We ran MACE-MPA-0 (machine-learned potential) on spinel MgV2O4 (+1% (001) biaxial strain) (remark: not the ground state) and found that its strain energy Es is 1.364 meV per atom and its mean in-plane stress σ∥ (positive = tensile) is 1.895 GPa.
When Ge3 Si7 (R3m) (+1.5% (0001) biaxial strain) is calculated with Tersoff (force field), the strain energy Es is 5.861 meV per atom and the mean in-plane stress σ∥ (positive = tensile) is 2.956 GPa.